DFT results

r²SCAN run on merwinite (Ca3MgSi2O8) finished: ε(0) = 15.9
HSE06 + spin-orbit coupling run on spinel Y2MgS4, holes in the valence band finished: maximum PF/τ at 300 K with a Seebeck coefficient of at least 100 μV/K in magnitude = 11 ×10¹⁰ W/(m K² s)
r2SCAN+rVV10 run on CaBi2Se4 (space group R-3m, #166) finished: dν/dP of the highest-wavenumber mode = 2.7 cm-1/GPa, mode gamma of the highest-energy phonon = 0.40, min. Grüneisen γ (modes ≥ 50 cm-1) = 0.39, bulk modulus B = 34 GPa
r2SCAN+rVV10 run on GaRhSe3 (space group Pnma, #62), temp. 600 K finished: third- to second-order force ratio F3/F2 in percent at classical thermal displacements = 22, percentage share of four-phonon interactions in the scattering of heat-conducting phonons = 10, Wigner coherence term as a percentage of total κL = 3
r2SCAN and r2SCAN+rVV10 run on BaMg2Sb2 (space group P-3m1, #164) finished: ε(0) = 14.3
r2SCAN+rVV10 run on BaYAgSe2S (space group Cmcm, #63) finished: square root of the per-axis mean-square displacement (MSD) of Ag at 298 K = 0.116 Å, square root of the per-axis mean-square displacement (MSD) of Ba at 298 K = 0.103 Å, square root of the per-axis mean-square displacement (MSD) of Y at 298 K = 0.088 Å, square root of the per-axis mean-square displacement (MSD) of Se at 298 K = 0.094 Å, square root of the per-axis mean-square displacement (MSD) of S at 298 K = 0.093 Å
r2SCAN+U run on Ni5O8 (space group R-3m), at 300 K finished: median speed of heat-carrying phonons along the highest-κ direction = 3.4 km/s, median lifetime of heat-carrying phonons along the direction of highest thermal conductivity = 16 ps
r2SCAN+rVV10 run on Na4HgAs2 (space group R-3m, #166) finished: 298 K rms displacement ⟨u_c²⟩^(1/2) of sodium atoms = 0.185 Å, u_rms,⊥c(Na, 298 K) = 0.151 Å, 298 K rms displacement ⟨u_c²⟩^(1/2) of mercury atoms = 0.118 Å, u_rms,⊥c(Hg, 298 K) = 0.156 Å, 298 K rms displacement ⟨u_c²⟩^(1/2) of arsenic atoms = 0.119 Å, u_rms,⊥c(As, 298 K) = 0.135 Å
HSE06 + spin-orbit coupling run on Ag2Al2Te3Se (space group C2, #5), holes in the valence band finished: thermoelectric power at 900 K and a carrier density of 1e+18 cm⁻³ = 658 μV K⁻¹, thermoelectric power at 900 K and a carrier density of 1e+19 cm⁻³ = 461 μV K⁻¹, thermoelectric power at 900 K and a carrier density of 1e+20 cm⁻³ = 276 μV K⁻¹, thermoelectric power at 900 K and a carrier density of 1e+21 cm⁻³ = 123 μV K⁻¹
r²SCAN run on Sb6O5F8 (space group P1, #1) finished: powder SHG coefficient = 2.90 pm/V, d_max for E(2ω) ∥ E(ω) = 5.09 pm/V, nonlinear optical Miller delta δM = 0.220 pm/V
r2SCAN+U run on Li2CrF6 (space group P2_1/c, #14) finished: first-neighbor distance r(Cr–F) = 1.81 Å, first-neighbor distance r(Li–F) = 1.95 Å
r2SCAN + spin-orbit coupling run on LaSeF (space group P-6m2) finished: σ/τ (undoped, 900 K) = 0.00022 ×10¹⁸ per Ω m s
r2SCAN+U + spin-orbit coupling run on Ba2Ni3O8 (space group C2/m), electrons (remark: The undoped crystal's own electrons and holes change the coefficient by 10 μV/K or more up to 10¹⁸ per cm³ at 600 K and up to 10¹⁹ at 900 K, and the second set's often at heavier doping and lower temperature too. Those values hang on the gap, and on giving electrons and holes the same relaxation time. HSE06 gives these bands a gap of 2.23 eV) finished: thermoelectric power at 300 K and a carrier density of 1e+18 cm⁻³ = -720 μV K⁻¹, thermoelectric power at 300 K and a carrier density of 1e+19 cm⁻³ = -522 μV K⁻¹, thermoelectric power at 300 K and a carrier density of 1e+20 cm⁻³ = -325 μV K⁻¹, thermoelectric power at 300 K and a carrier density of 1e+21 cm⁻³ = -142 μV K⁻¹
r2SCAN+rVV10 run on ErHCl (space group R-3m) finished: highest lattice vibrational frequency = 1172 1/cm, average phonon frequency = 480 1/cm, θD (from mean phonon frequency) = 922 K, largest phonon DOS gap = 838 1/cm, E_ZPE = 89.3 meV atom⁻¹, cV(298 K) = 0.248 J/(g K)
r2SCAN+U run on Mg2Co3O8 (space group P-1, #2), temp. 300 K finished: lattice thermal conductivity along the a axis = 22 W/(m K), b-direction phonon thermal conductivity kph = 22 W/(m K), lattice thermal conductivity along the c axis = 16 W/(m K)
r2SCAN and r2SCAN+rVV10 run on PtSnS4 (space group C2/m, #12) finished: highest infrared-active longitudinal optical mode frequency = 343 1/cm
r2SCAN + spin-orbit coupling run on Sr6CaSn(BO3)6 (space group R-3, #148), electron transport finished: thermoelectric power at 900 K and a carrier density of 1e+18 cm⁻³ = -587 μV K⁻¹, thermoelectric power at 900 K and a carrier density of 1e+19 cm⁻³ = -389 μV K⁻¹, thermoelectric power at 900 K and a carrier density of 1e+20 cm⁻³ = -199 μV K⁻¹, thermoelectric power at 900 K and a carrier density of 1e+21 cm⁻³ = -44 μV K⁻¹
r2SCAN+U run on MnSnF6 (space group R-3), at 300 K finished: frequency below which phonons contribute 50% of κL in 100 nm grains = 58 1/cm, frequency below which phonons contribute 90% of κL in 100 nm grains = 175 1/cm
HSE06 + spin-orbit coupling run on K5CuSb2 (space group R-3m, #166) finished: undoped Seebeck coefficient at 900 K = -696 μV K⁻¹
r²SCAN run on CdGa4P4S (space group R3m, #160) (remark: signs depend on the cell's orientation) finished: linear EO (Pockels) coefficient r33 = -2.26 pm/V, linear EO (Pockels) coefficient r22 = 1.37 pm/V, linear EO (Pockels) coefficient r51 = 1.09 pm/V, linear EO (Pockels) coefficient r13 = 1.01 pm/V
r²SCAN run on V5Se4 (space group C2/m), at 300 K finished: median vg (heat carriers, lowest-κ direction) = 1.5 km/s, median τph (heat carriers, lowest-κ direction) = 17 ps
r2SCAN+rVV10 and r2SCAN run on HgBeTe2 (space group Cm, #8) (remark: signs depend on the cell's orientation) finished: piezoelectric coefficient d11 = 1.4 pC/N, piezoelectric coefficient d12 = -1.0 pC/N, piezoelectric coefficient d13 = -0.1 pC/N, piezoelectric coefficient d15 = 2.7 pC/N, piezoelectric coefficient d24 = 2.8 pC/N, piezoelectric coefficient d26 = -0.7 pC/N
r²SCAN run on HfZrSi2O8 (space group I-4m2) finished: first-neighbor distance r(Si–O) = 1.62 Å, first-neighbor distance r(Hf–O) = 2.12 Å, first-neighbor distance r(Zr–O) = 2.13 Å
r²SCAN run on Ba4SrF10 (space group I4/m, #87) finished: highest infrared-active longitudinal optical mode frequency = 349 1/cm